third transition state in the aqueous cleavage of the Si-Si bond of Si(OSiH3)2(SiH3)-SiH3 (a cluster model of silicon under its native oxide) by OH⁻, 3 further explicit waters, etchant at 1 mol/L, associative path; at this point: H transfer; ωB97M-V/SMD//B3LYP-D4; intrinsic atomic orbital charge on the central Si 1.50 e; intrinsic atomic orbital charge on the leaving Si -0.10 e
SiH₃-SnH₃ cluster model of SiGeSn at the second transition state of Si–Sn bond hydrolysis by liquid water, 3 further explicit waters, in pure water, direct path with no adduct; at this point: 2 H transfers; ωB97M-V/SMD//B3LYP-D4; intrinsic atomic orbital charge on the central Si 1.03 e; intrinsic atomic orbital charge on the leaving Sn 0.12 e